{"compound": "H-terminated Ge(001)-(2×1)", "system": "reaction GeH3SiH3(g) + H* → GeH3* + SiH4(g) (exchange with a surface group; the molecule's Ge atom gives one of its own H atoms to the leaving group, and takes the surface's) at a surface Ge atom, 2.56 nm² slab cell", "method": "r²SCAN+rVV10", "length of the new Ge-Ge bond in the product [Å]": 2.42, "length of the new Ge-H bond in the product [Å]": 1.53}